tetragonal CaCu2S2 in I41/amd | r2SCAN meta-GGA | electronic permittivity by r2SCAN 6.34